Formula & Symmetry & System & Functional & Result & experimental value \\
\hline
CuN$_{32}$Si$_{15}$ & R-3 & - & PBE0 & calculated band gap 1.51 eV & - \\
Cd$_3$InSbTe$_3$ & R3m & - & G0W0 from r2SCAN (with r2SCAN's spin-orbit coupling added) & calculated least direct gap by G0W0 with spin-orbit coupling 0.87 eV; calculated excess of the least direct gap over the band gap by G0W0 with spin-orbit coupling 0.00 eV & - \\
Sr2BeSi2O7 & P-421m & neutral Si vacancy & r²SCAN & change of the net moment by a vacancy 0.00 μB & - \\
KO$_2$Sc & R-3m & - & HSE06 & calculated least direct gap 5.90 eV; density 3.53 g/cm³; energy above competing phases -87 meV/atom & density 3.46 g/cm³ (α-NaFeO2 type, powder) \\
H$_2$InRb & Cmcm & - & r2SCAN+rVV10 & volume 23.0 Å³/atom & - \\
AsMgPSi & Cc & (010) surface & r²SCAN & ionization energy 5.60 eV & - \\
TaV5C3 & C2/m & (111) surface & r²SCAN & surface energy 2.84 J/m2 & - \\
WNiB & Pnma & - & r²SCAN & bulk modulus 336 GPa & - \\